DFT (LDA) gives the (210) surface of PtSbSe in P213 a surface energy γ of 0.79 J/m². DFT-r2SCAN gives the (10-14) Be3BaO4 surface in P-62c a surface energy γ of 1.21 J/m².